* TiW2B6 in P63/mmc, no. 194: DFT (PBE) formation energy -0.46 eV per atom
* K4H2Se in R-3m, no. 166: r²SCAN+rVV10 formation energy -0.66 eV per atom
* K2NiPtO6 in C2/c, no. 15: r²SCAN+U formation energy -0.98 eV per atom
* VSO4·H2O in C2/c: r2SCAN meta-GGA formation energy -1.58 eV per atom
* Na3ScI2Br4 in C2/c: r²SCAN+rVV10 formation energy -1.71 eV per atom
* γ-TeO2 in P212121: DFT (PBE) formation energy -0.98 eV per atom; vs experiment: TeO2 (P41212): formation enthalpy = -77.75 kcal/mol (298 K)
* Y8Fe2As9 in C2/m, no. 12: DFT (PBE) formation energy -1.30 eV per atom
* IrSeI in P63mc, no. 186: r²SCAN+D4 formation energy -0.18 eV per atom